DFT results

tetragonal (P42/nmc) ZrO2 with Ga on 6.25% of the cation sites and compensating vacancies on 1.56% of the O sites, clamped to the polar phase's (001) plane at +1% biaxial strain, in its own lowest orientation, one quasi-random Zr30Ga2O63 cell by r2SCAN meta-GGA (remark: not checked against measurements; the tetragonal cell is distorted, and is tetragonal only on average) -> mean high-frequency relative permittivity 4.74